{"formula": "hydroxylated wurtzite ZnO(0001), with 5.6 bridging OH per nm²", "case": "surface Zn atom (bonded to 4 O; 1.3 Å below the adsorbate-free surface's top heavy atom) beside the adsorbed product of the step OH* + H2O2 → OOH* + H2O, coverage 0.92 per nm²", "xc": "r²SCAN ΔSCF on r²SCAN+rVV10 geometries", "remark": "the slab has an unscreened polarization field; the product may have lower forms", "final-state contribution to the Zn 2p3/2 core-level shift relative to the substrate peak [eV]": 0.22}